[HSE06] an O vacancy near the interface of SiO2 on the polar faces of 4H-SiC (model 3), 3.8 Å into the amorphous SiO2 from interface 1, the Si face, (0001), of 4H-SiC against SiO2, at a site bonded to 2 Si (remark: one site in one model; a metastable level; includes a wider rearrangement of the stack; the carrier is trapped on other atoms nearby; its rebonding leaves an atom further out short of a bond; this method missed its lab check): Fermi level above the 4H-SiC VBM at which charge states +1 and 0 have equal formation energy = 0.68 eV, (+1/0) level below EC of 4H-SiC = 2.46 eV, (+1/0) charge transition level above the VBM of amorphous SiO₂ = 3.31 eV, conduction band minimum of amorphous SiO₂ minus the (+1/0) charge transition level = 4.16 eV
[HISS] silicon vacancy close to the interface between an Al₂O₃ overlayer and 4H-SiC(0001), interface 2: Al₂O₃ on C-face 4H-SiC(0001̄), depth in SiC: 1.4 Å, nearest neighbors of site: 4 C (remark: one site in one model; the defect moves or rebonds away from this site; includes a wider rearrangement of the stack; not converged with the cell's size; the same calculation in HSE06 missed its lab check): Fermi level above the 4H-SiC VBM at which charge states +2 and 0 have equal formation energy = 3.21 eV